adsorbate-free Mo(110), surface Mo atom (bonded to 10 Mo, and to O and Ru of the adsorbate; level with the adsorbate-free surface's top heavy atom; one of 3 alike) beside reacted RuO4 (split into ORu (on Mo) and 3 × O (on Mo)), coverage 0.89 × 10¹⁴ cm⁻²
functional: PBEsol ΔSCF on r²SCAN+rVV10 geometries
remark: its lab check passed, but had no case like this; other products may be lower
binding energy of the Mo 3d5/2 photoemission line (zero at the Fermi level, calibrated using one measured line): 227.88 eV
ΔBE(Mo 3d5/2) vs. the substrate peak: -0.02 eV